Within r2SCAN+SOC, the (110) facet of CaZrIr2 (P4/mmm) (9.1 Å slab) (remark: doubtful) is found to have a density of states within about 0.2 eV of the Fermi level of 0.789 states/eV per atom.
The (11-20) facet of RuNi2Cu (R3m) (6.4 Å slab) was studied in GAM, where its density of states within about 0.2 eV of the Fermi level equals 1.414 states/eV per atom, its spin polarisation near the Fermi level equals -42.23 % and its largest spin moment on one atom equals 1.117 μB.
InBiO2 (P63/mmc) was studied in PBEsol, where its density of states within about 0.2 eV of the Fermi level equals 0.144 states/eV per atom.
BaZnGe3 (I4mm) was studied in PBEsol, where its density of states within about 0.2 eV of the Fermi level equals 0.316 states/eV per atom.
Within PBEsol, a thin (010)-oriented layer of La6AgIn5 (≈8-Å-thick layer, film plane {110} in the underlying cubic frame, outermost In exchanged for Al) is found to have a density of states within about 0.2 eV of the Fermi level of 1.191 states/eV per atom.
The (010) surface of NbRu2NiAl2 (Amm2) (6.3 Å film) was studied in r2SCAN, where its density of states within about 0.2 eV of the Fermi level equals 0.653 states/eV per atom.
The (100) facet of BaPd2Ga (Pmmn) (8.7 Å slab) was studied in r2SCAN+SOC, where its density of states within about 0.2 eV of the Fermi level equals 0.392 states/eV per atom.
Within r2SCAN-L, the (001) facet of V5Al2 (C2/m) (19.9 Å slab) is found to have a density of states within about 0.2 eV of the Fermi level of 1.179 states/eV per atom.
AuCuIn (I4mm) was studied in BLYP, where its density of states within about 0.2 eV of the Fermi level equals 0.287 states/eV per atom and its mean Fermi velocity equals 11.57 10⁵ m/s.
A (001) film of Ta3Mo (about 11 Å thick ({332} on the underlying cubic axes), with W for the outermost Ta) was studied in LDA, where its density of states within about 0.2 eV of the Fermi level equals 0.793 states/eV per atom.
Within HSE06, Ru4RhPt3 (P4mm) is found to have a density of states within about 0.2 eV of the Fermi level of 0.836 states/eV per atom.
Within PBEsol, the (110) facet of ordered RuGe0.2Si0.8 (P4/mmm) (8.3 Å slab) is found to have a density of states within about 0.2 eV of the Fermi level of 0.450 states/eV per atom.